{"compound": "AgZnGa", "space_group": "P3m1, trigonal", "system": "Al-for-Ga substitution, 1/9 substitution", "method": "hybrid DFT (HSE06)", "energy of substitution [eV]": -0.01}
{"compound": "V3Ga2C", "space_group": "P4132", "system": "In substituting for Ga, 1 in 8", "method": "hybrid DFT (HSE06)", "remark": "doubtful: it includes the strain energy of another functional's geometry", "energy of substitution [eV]": 1.53}
{"compound": "ordered K0.4Li0.6I", "space_group": "C2/m, monoclinic", "system": "Na-for-Li substitution (4-fold site), 1/9 substitution", "method": "DFT (r2SCAN)", "energy of substitution [eV]": 0.07}
{"compound": "Sr4PBiO", "space_group": "I4mm, tetragonal", "system": "Sn-for-Bi substitution, 1/5 substitution", "method": "vdW-DF", "remark": "doubtful", "energy of substitution [eV]": 1.38}
{"compound": "PdTe2", "space_group": "Pnma", "system": "Br substituting for Te (site 2 of 2), 1 in 16", "method": "PET-OMAD-S (machine-learned potential)", "energy of substitution [eV]": 0.19}
{"compound": "Cu2ZnGeTe4", "space_group": "I-4", "system": "Na substituting for Cu (site 2 of 2), 1 in 8", "method": "hybrid DFT (HSE06)", "energy of substitution [eV]": -0.60}
{"compound": "Ti2IrRhCo2Al2", "space_group": "P-4m2", "system": "Nb substituting for Ti, 1 in 8", "method": "r2SCAN+rVV10", "remark": "doubtful: it includes the strain energy of another functional's geometry", "energy of substitution [eV]": 1.02}
{"compound": "Hf2Ta2SSe7", "space_group": "P3m1", "system": "Sc substituting for Ta (next to 3 S and 3 Se), 1 in 6", "method": "HSE06+D3(BJ)", "remark": "doubtful: it includes the strain energy of another functional's geometry", "energy of substitution [eV]": -2.77}
{"compound": "Pt2Al", "space_group": "Pnma", "system": "Zn substituting for Al, 1 in 8", "method": "r2SCAN+rVV10", "remark": "doubtful: it includes the strain energy of another functional's geometry", "energy of substitution [eV]": 1.29}
{"compound": "stannite-type Cu2ZnSiTe4", "system": "C-for-Si substitution, 1/5 substitution", "method": "DFT (r2SCAN)", "energy of substitution [eV]": 3.63}
{"compound": "InGa3Al2As6", "space_group": "P1, triclinic", "system": "Ge-for-As substitution (site 6 of 6), 1/12 substitution", "method": "hybrid DFT (HSE06)", "remark": "doubtful: it includes the strain energy of another functional's geometry", "energy of substitution [eV]": 2.10}
{"compound": "B5N4As", "space_group": "Imm2, orthorhombic", "system": "Zn-for-B substitution (next to 3 N), 1/25 substitution", "method": "DFT-PBEsol", "energy of substitution [eV]": 2.24}
{"compound": "SrAgIn", "space_group": "P31m, trigonal", "system": "Au-for-Ag substitution (next to 3 In and 6 Sr), 1/9 substitution", "method": "DFT (r2SCAN)", "energy of substitution [eV]": -0.98}
{"compound": "D022 VAl3", "space_group": "I4/mmm", "system": "Ta substituting for Al (site 2 of 2), 1 in 27", "method": "r2SCAN-L", "energy of substitution [eV]": 1.62}
{"compound": "Mo3Se4", "space_group": "R-3", "system": "Te substituting for Se (3-fold site), 1 in 16", "method": "r2SCAN+SOC", "energy of substitution [eV]": 0.54}
{"compound": "AgGaP2Se6", "space_group": "P-31c, trigonal", "system": "Ge-for-Ga substitution, 1/4 substitution", "method": "HSE06+D3(BJ)", "energy of substitution [eV]": 1.41}
{"compound": "ordered Zr0.5Ti0.5Fe", "space_group": "P4/mmm, tetragonal", "system": "Nb-for-Ti substitution, 1/8 substitution", "method": "vdW-DF3-opt2", "energy of substitution [eV]": 0.68}
{"compound": "manganese ditelluride", "space_group": "P-3m1, trigonal", "system": "vanadium-for-Mn substitution, 1/9 substitution", "method": "r2SCAN+rVV10", "remark": "doubtful: it includes the strain energy of another functional's geometry", "energy of substitution [eV]": -0.08}
{"compound": "Ba2CuWO6", "space_group": "I4/mmm, tetragonal", "system": "Cl-for-O substitution (5-fold site), 1/24 substitution", "method": "DFT (r2SCAN)", "energy of substitution [eV]": 1.82}
{"compound": "HfZr2Se3Te3", "system": "Br-for-Te substitution (site 3 of 3) in a sheet, 1/9 substitution", "method": "hybrid DFT (HSE06)", "remark": "doubtful: it includes the strain energy of another functional's geometry", "energy of substitution [eV]": -0.64}
{"compound": "ordered Ga0.375Al0.625P0.625As0.375", "space_group": "Cm, monoclinic", "system": "Si-for-Ga substitution (site 3 of 3), 1/6 substitution", "method": "r2SCAN+SOC", "energy of substitution [eV]": 1.64}
{"compound": "pyrochlore iridate Y2Ir2O7", "system": "In-for-Ir substitution, 1/8 substitution", "method": "r2SCAN+SOC", "energy of substitution [eV]": -1.69}
{"compound": "YIr2Si2", "space_group": "Cmme, orthorhombic", "system": "Zr-for-Y substitution, 1/6 substitution", "method": "LAK", "remark": "doubtful: it includes the strain energy of another functional's geometry", "energy of substitution [eV]": 0.57}
{"compound": "SrPt2B", "space_group": "P3212, trigonal", "system": "P-for-B substitution, 1/9 substitution", "method": "DFT (r2SCAN)", "energy of substitution [eV]": -1.54}